ωB97X-D3(BJ) predicts that the abstraction reaction (EtCp)Ir(CO)2 + OH -> Ir(cyclo[C(CHCH$_3$)CHCHCHCH])(CO)$_2$ + H$_2$O (gas phase) has a Hirshfeld charge of Ir in the first product of 0.05 e, a r(O–H) for the bond formed in the second product of 0.96 Å, an O-H Mayer BO (bond formed, product 2) of 1.00 and a Hirshfeld charge of the oxygen atom in the second product of -0.33 e.